crystal & case & theory & remark & result \\
\hline
the gas-phase dissociative ionization e⁻ + NHEt → MeCH=NH⁺ + H + 2 e⁻ & parent molecule: ethylaminyl radical & PBE0-D3(BJ)//ωB97X-D3(BJ) & not checked against measurements & thermochemical threshold E$_{th}$(0 K) 10.46 eV \\
CH adsorbed on Rh(111) already carrying 6.0 CO adsorbates per square nanometre & 1.01 nm² cell & rev-vdW-DF2 & - & net adsorbate charge (Bader partitioning of the electron density) -0.21 e; adsorption-induced work function change -0.17 eV; upper end of the adsorbate's harmonic vibrational spectrum 2973 cm-1 \\
monoclinic O$_{2}$Zr & $\mathrm{Mg_{Zr}}$, charge -1, spin 1/2, about C1 symmetry, nucleus: O with 2 Zr at 1.99 to 2.02 Å and 1 Mg at 2.14 Å, 2.76 Å from the atom with the most spin & PBEsol on HSE06 geometries & this charge is never the stable one & a$_{iso}$(¹⁷O) -3.42 MHz; oxygen-17 anisotropic hyperfine constant b, defined by A∥ = a + 2b -9.40 MHz; oxygen-17 quadrupole coupling constant (QCC) 1.27 MHz; Voronoi spin population of the atom 0.060 electrons \\
amorphous HfO$_{2}$ surface with an OH density of 6.7 nm⁻² & H2O adsorbed on a full inhibitor layer of trichloro(propyl)silane (bound by Si(nPr)Cl3 + H* → SiC3H7Cl2* + HCl; 2.5 per nm²), 1.19 nm² cell & r2SCAN+rVV10 & one patch of a glass that a learned potential made & adsorption-induced change in cell dipole moment, positive with the positive end outward 0.13 e Å; zero-point correction to the adsorption energy, ΔE$_{ZPE}$ 0.10 eV; entropy of adsorption in the harmonic approximation at 250 °C and 1 bar -142 J/(mol K) \\